Computed values

RPBE gives Al3 C1 (101̄4) (space group R3̄m, No. 166) (remark: on (10−14), next to Al) an E_ads(dissociated H₂, adjacent fragments, RPBE) of 0.03 eV.